According to ωB97X-D3(BJ), gas-phase silyl group transfer between Nb(CH3)3Cl2 and Si2H6 producing Nb(SiH3)(CH3)2Cl2 and SiH3CH3 has a d(Nb-C) for the reacting bond of reactant 1 of 2.13 angstrom, a Mayer bond index for the Nb-C bond that reacts in the first reactant of 1.13, a net charge on the Nb atom in reactant 1 by Hirshfeld partitioning of 0.79 e, a length of the reacting Si–Si bond in the second reactant of 2.33 angstrom, an order of the reacting silicon-silicon bond in the second reactant from Mayer analysis of 0.95 and a Hirshfeld atomic charge of Si at the reaction center in reactant 2 of 0.2 e.